Computed values

formula & space group & case & theory & calculated VBM–CBM gap [eV] & experimental value \\
\hline
InAl3P4 & Pmm2 & - & DD-RSH-CAM & 2.22 & - \\
RhLaSi$_{2}$ & #11 & (010) slab, slab thickness = 8.2 Å & HSE06 hybrid DFT & 0.00 & bulk RhLaSi2 (oC16 (CeNiSi2 type), Cmcm): band gap = 0 eV (a metal, no gap) \\
Sc$_{2}$SbAsS$_{6}$ & #6 & - & HSE06+D3(BJ) & 1.01 & - \\
WBa$_{3}$O$_{6}$ & #148 & - & DD-RSH-CAM & 5.66 & - \\